Computed values

| Compound | Space group | System | expt. | Method | Remark | Result |
|---|---|---|---|---|---|---|
| Ca2Hf2S3O3 | Fmm2 | - | - | DFT (PBEsol) | - | ρ 5.556 g/cm^3; ⟨d_NN⟩ 2.237 Å; lattice parameter a 8.709 Å; lattice parameter b 10.13 Å; cell parameter along the c axis 7.877 Å; average distance from the Hf site to its 2 nearest neighbors 2.013 Å |
| VPt3 | Pm-3m | at 1.5 GPa | - | DFT (PBEsol) | doubtful | average v_F 2.515 10⁵ m/s |
| full-Heusler MnCo₂Ge | - | (111) biaxial strain, ε = -1% | unstrained MnCo2Ge (L21, Fm-3m): a = 5.743 Å (298 K) | DFT (PBEsol) | - | lattice parameter a 5.628 Å; ρ 9.147 g/cm^3; ⟨d_NN⟩ 2.428 Å; distance from cobalt to the closest atom in its first coordination shell 2.427 Å; longest Co–neighbour distance in the first coordination sphere 2.466 Å; relative change in the (111) interplanar spacing 0.656 % |
| BaBiF6 | R-3m | at 4 GPa | - | SevenNet-l3i5 (machine-learned potential) | - | volume per atom 15.8 Å^3/atom |
| TmAuGe | P63mc | - | - | SCAN+rVV10 | - | net magnetization 0.58 μ_B/atom |
| cubic SrSnO₃ | - | +3% biaxial strain in (111), no Poisson relaxation | - | GLLB-SC | doubtful | orientationally averaged effective hole mass (harmonic average) 1.278 m_e |
| BaBiLiSSe2 | Cmcm | - | - | SevenNet-l3i5+D3(BJ) (machine-learned potential) | - | polycrystalline shear modulus in the Voigt-Reuss-Hill approximation 20.72 GPa; E_Hill 54.07 GPa; Poisson's ratio (Hill) 0.305; longitudinal sound velocity v_l (polycrystalline) 3.556 km/s; isotropic aggregate V_S 1.884 km/s; Debye temperature from elastic constants 212.3 K |
| Ir3Ni2 | I4/mmm | on the lattice of Ir3Rh2 | - | r2SCAN meta-GGA | - | ⟨d_NN⟩ 2.691 Å; average distance from the Ni site to its 12 nearest neighbors 2.708 Å |